PBE gives Al3 As2 In1 N2 in Pm, no. 6 a ρ of 4.348 g/cc, a mean NN distance of 2.070 Å, an a-axis length of 6.072 Å, a unit-cell parameter b of 3.627 Å, a lattice constant c of 6.479 Å and a β (conventional cell) of 90.15 degrees.
r²SCAN gives Hf1 O8 Ti2 Zr1 in Pmmm, no. 47 a ρ of 5.886 g/cc, a mean NN distance of 2.003 Å, an a-axis length of 3.111 Å, a unit-cell parameter b of 6.673 Å, a lattice constant c of 6.706 Å and a Zr–neighbour distance averaged over the 6 closest atoms of 2.066 Å.
PBE gives Hf1 O8 Si2 Zr1 in I4̄, no. 82 a ρ of 6.271 g/cc, a mean NN distance of 1.746 Å, an a-axis length of 4.763 Å, a lattice constant c of 10.60 Å and a Si–neighbour distance averaged over the 4 closest atoms of 1.665 Å.
PBEsol predicts that ordered Ga₀.₅Al₀.₅P in Pmn2₁, no. 31 has a ρ of 3.247 g/cc, a mean NN distance of 2.359 Å, an a-axis length of 3.858 Å, a unit-cell parameter b of 7.720 Å, a lattice constant c of 5.450 Å and a P–neighbour distance averaged over the 4 closest atoms of 2.362 Å.
PBEsol gives Ce1 La3 in Pm3̄m, no. 221 a ρ of 7.476 g/cc, a mean NN distance of 3.523 Å, a Ce–neighbour distance averaged over the 12 closest atoms of 3.523 Å and a La–neighbour distance averaged over the 12 closest atoms of 3.523 Å.
PBEsol gives Al1 Lu1 O6 Sc1 Y1 in R3, no. 146 a ρ of 6.094 g/cc, a mean NN distance of 2.009 Å, an a-axis length of 5.402 Å, a lattice constant c of 13.96 Å, a Sc–neighbour distance averaged over the 6 closest atoms of 2.152 Å and an Al–neighbour distance averaged over the 6 closest atoms of 1.958 Å.
r²SCAN gives Cd6 Hg1 Se8 Zn1 in P1, no. 1 a ρ of 5.795 g/cc, a mean NN distance of 2.594 Å, an a-axis length of 7.027 Å, a unit-cell parameter b of 7.450 Å, a lattice constant c of 8.607 Å and a Zn–neighbour distance averaged over the 4 closest atoms of 2.473 Å.
PBEsol gives Al1 As3 Ga5 N1 P2 in Pm, no. 6 a ρ of 4.752 g/cc, a mean NN distance of 2.253 Å, an a-axis length of 6.613 Å, a unit-cell parameter b of 3.827 Å, a lattice constant c of 9.337 Å and a β (conventional cell) of 90.16 degrees.
PBEsol gives BST50 in I4mm, no. 107 a ρ of 5.615 g/cc, a mean NN distance of 2.082 Å, an a-axis length of 5.564 Å, a lattice constant c of 7.960 Å, a Ba–neighbour distance averaged over the 12 closest atoms of 2.794 Å and a Sr–neighbour distance averaged over the 12 closest atoms of 2.794 Å.
PBE gives Cd1 Mg1 Se2 Te2 Zn2 in Cmm2, no. 35 a ρ of 4.870 g/cc, a mean NN distance of 2.600 Å, an a-axis length of 8.614 Å, a unit-cell parameter b of 8.711 Å, a lattice constant c of 6.186 Å and a Zn–neighbour distance averaged over the 4 closest atoms of 2.602 Å.
PBE gives Ge2 In1 O7 Sc1 in C2, no. 5 a ρ of 4.786 g/cc, a mean NN distance of 1.833 Å, an a-axis length of 6.722 Å, a unit-cell parameter b of 8.869 Å, a lattice constant c of 4.982 Å and a β (conventional cell) of 103.0 degrees.
PBEsol predicts that Ca1 O6 Sr1 Ti2 in Fm3̄m, no. 225 has a ρ of 4.587 g/cc, a mean NN distance of 2.094 Å, an a-axis length of 7.734 Å, a Sr–neighbour distance averaged over the 12 closest atoms of 2.734 Å and a Ca–neighbour distance averaged over the 12 closest atoms of 2.734 Å.
PBEsol predicts that scandium aluminate in Cm, no. 8 has a ρ of 3.831 g/cc, a mean NN distance of 1.877 Å, an a-axis length of 11.76 Å, a unit-cell parameter b of 3.087 Å, a lattice constant c of 5.747 Å and a β (conventional cell) of 94.62 degrees. When ScAlO3 (perovskite, Pnma) is measured, the density is 4.28 g/cm³.
PBEsol gives Ge1 N8 Si4 Sn1 in Pm, no. 6 a ρ of 4.215 g/cc, a mean NN distance of 1.770 Å, an a-axis length of 7.895 Å, a unit-cell parameter b of 3.019 Å, a lattice constant c of 7.923 Å and a β (conventional cell) of 119.9 degrees.
r²SCAN gives C1 Ge1 Si6 in R3, no. 146 a ρ of 3.269 g/cc, a mean NN distance of 2.134 Å, an a-axis length of 8.919 Å, a lattice constant c of 5.599 Å, a Ge–neighbour distance averaged over the 4 closest atoms of 2.277 Å and a C–neighbour distance averaged over the 4 closest atoms of 2.034 Å.
PBEsol predicts that ordered Mg₀.₅Cd₀.₅O in P4/mmm, no. 123 has a ρ of 6.043 g/cc, a mean NN distance of 2.262 Å, a Cd–neighbour distance averaged over the 6 closest atoms of 2.263 Å and a Mg–neighbour distance averaged over the 6 closest atoms of 2.263 Å.
PBEsol predicts that Hf1 Mo3 N6 Nb2 in P6̄2m, no. 189 has a ρ of 9.785 g/cc, a mean NN distance of 2.183 Å, an a-axis length of 5.037 Å, a lattice constant c of 5.687 Å, a Nb–neighbour distance averaged over the 6 closest atoms of 2.230 Å and a Hf–neighbour distance averaged over the 6 closest atoms of 2.237 Å.
PBE predicts that Zn4SeO3 in Amm2 has a ρ of 5.236 g/cc, a mean NN distance of 2.052 Å, an a-axis length of 3.487 Å, a unit-cell parameter b of 7.992 Å, a lattice constant c of 8.841 Å and an O–neighbour distance averaged over the 4 closest atoms of 2.057 Å.
r²SCAN gives Ge2 Mg1 N8 Si2 Zn3 in P1, no. 1 a ρ of 5.085 g/cc, a mean NN distance of 1.843 Å, an a-axis length of 5.095 Å, a unit-cell parameter b of 5.349 Å, a lattice constant c of 6.398 Å and a Zn–neighbour distance averaged over the 4 closest atoms of 2.048 Å.
PBE predicts that ordered NiSi₀.₇₅Ge₀.₂₅ in Pm, no. 6 has a ρ of 6.450 g/cc, a mean NN distance of 2.304 Å, an a-axis length of 5.256 Å, a unit-cell parameter b of 3.365 Å, a lattice constant c of 5.701 Å and a β (conventional cell) of 90.06 degrees.
rVV10 gives ScSnGeSbTe5 in P3m1 a ρ of 5.788 g/cc, a mean NN distance of 3.008 Å, an a-axis length of 4.339 Å, a lattice constant c of 17.53 Å, a Ge–neighbour distance averaged over the 6 closest atoms of 3.073 Å and a Sn–neighbour distance averaged over the 6 closest atoms of 3.201 Å.
PBEsol gives GeSn2N4 in I-42d a ρ of 6.808 g/cc, a mean NN distance of 1.924 Å, an a-axis length of 7.266 Å and a Sn–neighbour distance averaged over the 4 closest atoms of 2.108 Å.
PBE gives Ge2 P4 Si1 in P2₁/m, no. 11 a ρ of 3.007 g/cc, a mean NN distance of 2.313 Å, an a-axis length of 9.927 Å, a unit-cell parameter b of 3.813 Å, a lattice constant c of 9.936 Å and a β (conventional cell) of 119.2 degrees.
PBE predicts that Ga2 In1 Sn3 in I4̄m2, no. 119 has a ρ of 6.622 g/cc, a mean NN distance of 2.932 Å, an a-axis length of 5.684 Å, a lattice constant c of 9.475 Å, a Ga–neighbour distance averaged over the 6 closest atoms of 3.000 Å and an In–neighbour distance averaged over the 6 closest atoms of 3.060 Å.